Computed values

DFT-HSE06 run on zinc-blende boron phosphide [F-43m], Mo(B), uncharged, spin magnetic moment 1 μ_B (remark: rough, as its electronic state depends on the k-points; the force constants are rough) finished: stretching force constant between Mo and P (the 4 nearest P) = 18.3 eV/Å²